Calculated properties

GaAlB2P4 (Amm2, orthorhombic), ε_biax = -3% in the (001) plane, all other strains zero by revM06 → calculated lowest direct band-gap energy E_dir 2.659 eV, E_strained − E_unstrained 26.45 meV/atom, average in-plane stress (tensile positive) -9.467 GPa
half-Heusler NbIrGe, -3% [111] uniaxial strain by DFT-HSE06 → calculated lowest direct band-gap energy E_dir 1.837 eV
hafnium(IV) nitride (R-3m, rhombohedral) by HISS → calculated lowest direct band-gap energy E_dir 3.106 eV [observed: Hf3N4 (cubic Th3P4 type, I-43d): band gap 1.8 eV (nearly direct; spectroscopy combined with theory, soft X-ray spectroscopy)]
magnesium cyanamide (R-3m, rhombohedral), -0.5% [0001] uniaxial strain by rMGGAC → calculated lowest direct band-gap energy E_dir 5.568 eV